[GFN1-xTB (tight binding)] PtS2Se2Ti in P-3m1, No. 164, 3 GPa (remark: doubtful: it relaxed to a cell whose proportions differ from the given one's by over 8%): volume = 17.0 Å³ per atom
[HSE06] Li2MgSe2SnTe2 in C2, No. 5: calculated smallest direct gap = 2.121 eV, hole mass (harmonic mean over directions) = 0.664 m_e